Compound  Space group  System  Method  Result  experiment
GaSe  C2/m  -  HSE06+D3  formation energy -0.7 eV per atom  GaSe (phase not stated): formation enthalpy = -145 kJ/mol, or -0.7514 eV/atom (single crystal, 298.15 K, combustion and synthesis calorimetry)
Al3BZr5  P63/mcm  compare: mixture  GGA-PBE  volume in PBE 18.93 Å³ per atom; formation energy in PBE -0.483 eV per atom  -